First-principles data

In8Sn3(110) surface in C2/m, t_film = 13.0 Å | GGA-PBEsol | surface energy 0.49 J/m²
AgCu5(010) surface in Cmmm, t_film = 10.9 Å | r²SCAN | surface energy 1.79 J/m²
YSc2Te4(001) surface in C2/m, t_film = 6.4 Å | HSE03 (remark: doubtful: it includes the strain energy of another functional's geometry) | surface energy 0.89 J/m²
Ba2TiMnSe6(10-10) surface in P-3m1, t_film = 18.0 Å | r²SCAN (remark: not the ground state; doubtful: it includes the strain energy of another functional's geometry) | surface energy 0.25 J/m²
V3Ag2(110) surface in I4/mmm, t_film = 6.4 Å | r²SCAN | surface energy 1.83 J/m²
CrMo2CN2(11-20) surface in P-6m2, t_film = 4.2 Å | GGA-PBEsol | surface energy 3.03 J/m²
Pd4Ag3Ga in I4/mmm, (100) surface, 10.4 Å film | GGA-PBEsol | surface energy 1.40 J/m²
SnGe8C(11-20) surface in R3m, t_film = 5.9 Å | GGA-PBEsol | surface energy 0.59 J/m²
TiRhCoSn(110) surface in F-43m, t_film = 6.5 Å | GGA-PBEsol (remark: not the ground state) | surface energy 1.57 J/m²
LuCuAl in P-62m, (10-10) surface, 12.1 Å film | GGA-PBEsol | surface energy 1.75 J/m²
IrRhCo2(100) surface in I-4m2, t_film = 7.2 Å | PET-OMat-S (machine-learned potential) | surface energy 2.54 J/m²
Ni5Al3 in Pbam, (100) surface, 7.4 Å film | HSE (remark: doubtful: it includes the strain energy of another functional's geometry) | surface energy 2.28 J/m²
RhSn4(110) surface in I41/acd, t_film = 4.4 Å | HSE (remark: doubtful: it includes the strain energy of another functional's geometry) | surface energy 0.71 J/m²
CaZnAs(010) surface in C2/m, t_film = 4.2 Å | HSE12s (remark: doubtful: it includes the strain energy of another functional's geometry) | surface energy 0.66 J/m²
Cd3Zn2Se2Te3(100) surface in Imm2, t_film = 6.5 Å | r²SCAN | surface energy 0.31 J/m²
L12 VPd3(111) surface, t_film = 8.9 Å | MEAM (force field) | surface energy 1.84 J/m²